When the gas-phase dissociation La(NH2)2⁻ → La(NH2) + NH2⁻ is calculated with ωB97M-V//ωB97X-D3(BJ) (remark: not checked against measurements), the dissociation energy at 0 K is 3.76 eV.
We ran r2SCAN-D4//ωB97X-D3(BJ) on the gas-phase dissociative ionization e⁻ + SiMe2(nBu) → SiMe(nBu)⁺ + CH3 + 2 e⁻ (remark: not checked against measurements) and found that its thermochemical onset at 0 K is 9.58 eV.
When a surface step running in the [010] direction on the (100) facet with aluminum termination of NiAl (Pm-3m) (unreconstructed, one layer high, from the vicinal (401) surface with terraces 11.4 Å wide, lowest-energy edge termination in PBEsol at midway chemical potentials, whose least coordinated atom is Al with 8 neighbours, with 0.5 fewer Al atoms per period than the crystal and its terraces would have, mean over the Ni atoms with 13 neighbours within 2.98 Å) is calculated with DFT (PBEsol), the outward displacement from the bulk position normal to the vicinal surface is 0.06 Å, the mean bond strain with respect to the bulk crystal is 0.1 % and the centroid of the occupied d-projected DOS with respect to EF is -2.40 eV.
We ran harmonic transition-state theory on optB88-vdW//rev-vdW-DF2 on decomposition of adsorbed Al(CH3)Cl to adsorbed AlCl and adsorbed CH3 on the Cu(111) surface (remark: the same calculation in rev-vdW-DF2 missed its lab check on barriers) and found that its log10(k1/s⁻¹), forward step, T = 200 °C is 3.2, its log10(k1/s⁻¹), forward step, T = 300 °C is 4.7, its log10(k1/s⁻¹), forward step, T = 400 °C is 5.8 and its lg(k_rev/s⁻¹) at 300 °C, site-normalised, unit coverages is 10.5.
When a C atom (bonded to H and 2 C; one of 5 alike) of intact adsorbed aniline on clean TiN(100) surface (surface coverage 0.86 nm⁻²) is calculated with PBEsol ΔSCF on r2SCAN+rVV10 geometries (remark: not checked against measurements), the shift in carbon 1s binding energy, after addition of the substrate's work function before adsorption, from that of carbon bonded to H and 2 C in aniline vapour (1.39 and 1.40 Å from its non-hydrogen neighbours) is -1.88 eV.
When interstitial H in non-crystalline Ga-Zn oxide of metal ratio Ga:Zn = 1:2 (N = 156 atoms, sample 1) is calculated with DD-PBE0 + transition-state theory with r2SCAN prefactors (remark: a learned potential made the glass; the activation energy is too high, to judge by measurements), the log₁₀ Dq (cm² s⁻¹), q = +1, at 100 °C is -18.2, the log₁₀ Dq (cm² s⁻¹), q = +1, at 200 °C is -14.8, the log₁₀ Dq (cm² s⁻¹), q = +1, at 300 °C is -12.6 and the log₁₀ Dq (cm² s⁻¹), q = +1, at 400 °C is -11.0.
We ran HSE06 on r2SCAN+rVV10 geometries on non-polar orthorhombic (Pbcn) HfO2 with Ce on 6.25% of the cation sites, with the dopants filling adjacent cation planes in turn, normal to the polar phase's b axis (no external stress, supercell composition Hf30Ce2O64) (remark: not checked against measurements) and found that its total energy relative to the ferroelectric orthorhombic phase (Pca21) is -1.1 meV per formula unit.
When gaseous AlH2(nPr) (name: dihydrido(propyl)aluminium) is calculated with ωB97X-D3(BJ), the ZPE is 2.903 eV.
We ran LAK on r2SCAN geometries on an In atom (bonded to 5 O at 2.03 to 2.28 Å) in amorphous In-Ga-Zn oxide (In:Ga:Zn = 3:1:2) (defect-free, quenched sample 6) (remark: such values missed their lab check, which had only other elements; a learned potential made the glass) and found that its C_Q(¹¹⁵In) is -318 MHz.
When H abstraction from adsorbed BH2OC(CH3)(CHC(CH3)(O)), giving BHOC(CH3)(CHC(CH3)(O))* + H*, on Mo(321) is calculated with RPBE//rev-vdW-DF2 (remark: not checked against measurements), the reaction energy at infinite separation of the adsorbed species is -0.68 eV.
We ran RPBE ΔSCF on r2SCAN+rVV10 geometries on a Hf atom (in Cl3Hf; bonded to 3 Cl, and to 2 Ru and Al of the surface) of reacted HfCl4 (split into Cl3Hf (on Al and Ru) and Cl (on Al and Ru)) on clean RuAl(110) surface (surface coverage 1.00 nm⁻²) (remark: not checked against measurements; other products may be lower; less sure for a transition metal in a compound) and found that its Hf 4f7/2 BE shift from Hf with 4 bonded Cl neighbors in HfCl4 vapor (WF of the adsorbate-free surface added) is -3.88 eV.
When a free-standing (10-10) film of 2 cation layers cut from wurtzite (P63mc) GaN (bare) is calculated with r2SCAN+rVV10 (remark: not checked against measurements; the film left that phase as it relaxed, and what it became depends on the search), the surface excess energy per unit area relative to the parent crystal, averaged over both sides is 1.863 J/m^2, the energy difference ΔE relative to the bulk P63mc wurtzite polymorph is 960.5 meV per cation and the vacuum-level difference ΔE_vac between the two sides (absolute value) is 0.00 eV.